Calculated properties

- gas-phase reaction FeCp2 + NH3 → FeCp(NH2) + CpH: CCSD(T)//PBE0-D3(BJ) (remark: not checked against measurements; a large T1 diagnostic; the products need a change of spin; the barrier from the reactants' complex may be much higher) enthalpy of activation, ΔH‡, at T = 298 K for a single step, with separated reactants as the zero of enthalpy 278.3 kJ/mol
- wurtzite GaN (P63mc), Ga on N's site, net spin 3 μB at charge +1 and 2 μB at charge 0: DD-r2SCAN + one-dimensional multiphonon theory with HSE06 coupling (remark: from an extrapolated curve; other routes probably dominate; such values missed their lab check badly, and real capture can be far faster) direct non-radiative multiphonon capture cross-section for electrons at 300 K, defect initially in charge state +1 1.5e-18 cm²